First-principles data

| Compound | System | Theory | Remark | Result |
|---|---|---|---|---|
| a shorted capacitor of wurtzite Al0.67Sc0.33N (0001) between Al-ended IrAl(001) electrodes | 8 cation planes thick, ordered alloy with zigzag chains of the rarer cation, CsCl-type IrAl strained to fit the film, abrupt single-domain model, at the interface that the polarization points toward | r2SCAN+rVV10 | not checked against measurements; the electrode is strained by up to 5.7% | interfacial separation (outermost film cations to first electrode plane) 2.75 Å; buckling of the first electrode layer 0.13 Å; area-normalized Bader charge of the adjacent half-electrode -3.60 e/nm²; mean QTAIM charge of the outermost N atoms in the film -2.23 e; maximum vertical offset Δz of the film's N from its outermost cations (positive toward the electrode) -0.49 Å |
| ferroelectric t-PbTiO₃(001) (P4mm) between (001)-oriented copper plates with no voltage across them | 17 cation planes thick, ending in PbO, fcc Cu strained to fit the film, abrupt single-domain model, at the interface that the polarization points away from | r2SCAN+rVV10 | not checked against measurements; the electrode is strained by up to 8.7% | interfacial separation (outermost film cations to first electrode plane) 2.44 Å; buckling of the first electrode layer 0.32 Å; area-normalized Bader charge of the adjacent half-electrode 2.07 e/nm²; mean QTAIM charge of the outermost O atoms in the film -1.22 e; maximum vertical offset Δz of the film's O from its outermost cations (positive toward the electrode) 0.41 Å |